Simulation summary

* orthorhombic RuAl₇ [Cmmm]: r²SCAN ρ 4.030 g/cm³, average distance from each atom to its closest neighbor 2.721 angstrom, a-axis length 5.471 angstrom, cell parameter along the b axis 7.862 angstrom, c-axis lattice parameter 5.555 angstrom, Ru-site bond length averaged over the 12 nearest neighbours 2.753 angstrom
* triclinic CuAl₅ [P1̄]: PBEsol ρ 3.615 g/cm³, average distance from each atom to its closest neighbor 2.721 angstrom, a-axis length 2.794 angstrom, cell parameter along the b axis 4.788 angstrom, c-axis lattice parameter 7.309 angstrom, Cu-site bond length averaged over the 12 nearest neighbours 2.755 angstrom
* orthorhombic NiCoAl [Cmcm]: PBEsol ρ 7.100 g/cm³, average distance from each atom to its closest neighbor 2.431 angstrom, a-axis length 2.968 angstrom, cell parameter along the b axis 11.83 angstrom, c-axis lattice parameter 3.852 angstrom, Co-site bond length averaged over the 14 nearest neighbours 2.608 angstrom
* Mn4Pd3Ni [P4/mmm]: r²SCAN ρ 8.634 g/cm³, average distance from each atom to its closest neighbor 2.643 angstrom, a-axis length 2.953 angstrom, c-axis lattice parameter 13.18 angstrom, Pd-site bond length averaged over the 8 nearest neighbours 2.696 angstrom